DFT results

Formula, Symmetry, System, Theory, Remark, Total magnetic moment per cell [μB], Maximum site-projected spin moment [μB]
clinopyroxene NaMnGe2O6, -, "substitutional N on the O site (4-fold site), 8.33% N", GAM, -, 7, 3.804
La2GeI2, R-3m, "substitutional As on the Ge site, 1 in 7", r2SCAN-L, doubtful, 0.353, 0.012
chalcopyrite MgSiAs2, -, "substitutional Au on the Si site, 6.25% Au", r2SCAN+D3(BJ)-ATM, "doubtful: the moment doesn't fit the electron count, so bands are partly filled on this k-mesh", 0.500, 0.056
SnSb2Te4, R-3m, "Mo substituting for Sb, 1 in 8", r2SCAN meta-GGA, -, 3, 2.374
CuFeBr2I2, P1, "substitutional Te on the I site (site 1 of 2), 1 in 8", r2SCAN meta-GGA, -, 1, 3.724
W2MoSe2Te4, P-6m2, "neutral W on the Te site (site 2 of 2), 36-atom cell", rVV10, doubtful, 0.458, 0.089
Li2PbF6, R3, "Ni substituting for Li (site 1 of 2), 1 in 8", DFT (PBEsol), "doubtful: the moment doesn't fit the electron count, so bands are partly filled on this k-mesh", 1.593, 1.593
Sr2RuAlO6, Fm-3m, "Na substituting for Sr, 1 in 8", r2SCAN meta-GGA, not the ground state, 11, 1.813
triclinic CuWO4, -, "substitutional Re on the Cu site, 1 in 4", LDA+U, "not the ground state; doubtful: the moment doesn't fit the electron count, so bands are partly filled on this k-mesh", 3.405, 1.683
chalcopyrite MgSiP2, I-42d, "Nb substituting for Mg, 1 in 10", r2SCAN meta-GGA, -, 1.036, 0.665
iron titanium oxide FeTi2O5, P-1, "substitutional N on the O site (next to 2 Fe and 2 Ti), 1 in 20", BEEF-vdW, doubtful, 0.005, 3.621
lutetium tin oxide Lu2Sn2O7, Fd-3m, "substitutional Cd on the Lu site, 1 in 8", DFT (PBEsol), doubtful, 0.384, 0.023
indium gallium aluminum nitride In4GaAl2N7, Cm, "neutral In vacancy (site 4 of 4), 28-atom cell", DFT-LDA, -, 3, 0.821
FeGa3 intermetallic, P4_2/mnm, "substitutional Mn on the Ga site (3-fold site), 1 in 24", BEEF-vdW, -, 4, 3.730
3R β-CuCNS, R3m, "substitutional Co on the Cu site, 25% Co", r2SCAN+rVV10, -, 2, 1.778
LiVSe2, R3m, "Sn substituting for V, 1 in 7", MS-B86bl, -, 11, 1.975
scandium indium gallium nitride Sc2In3GaN6, C2/m, "neutral In vacancy (site 2 of 2), 36-atom cell", r2SCAN+rVV10, -, 2.988, 0.305
ordered Ga0.75Al0.25N, P3m1, "substitutional C on the N site (site 8 of 8), 12.5% C", DFT (PBEsol), doubtful, 0.174, 0.079
PbC4O4, I41/amd, "neutral C vacancy (3-fold site), 36-atom cell", rev-vdW-DF2, -, 2, 0.756
yttrium scandium nitride YScN2, P-3m1, "substitutional C on the N site (next to 6 Y), 1 in 24", r2SCAN meta-GGA, "doubtful: the moment doesn't fit the electron count, so bands are partly filled on this k-mesh", 0.625, 0.372
cadmium zinc telluride Cd5Zn2Te7, R3m, "substitutional Bi on the Te site (site 5 of 7), 1 in 21", HLE17, "doubtful: the moment doesn't fit the electron count, so bands are partly filled on this k-mesh", 0.844, 0.262
CuAlSSe, I2_12_12_1, "substitutional P on the S site, 1 in 8", r2SCAN+D4, -, 1, 0.173
LiLa2FeO6, R-3, "Ir substituting for Fe, 1 in 4", r2SCAN meta-GGA, not the ground state, 11, 2.433
Ca2Ta2O7, Fd-3m, "Gd substituting for Ca, 1 in 8", r2SCAN meta-GGA, doubtful, 6.222, 6.891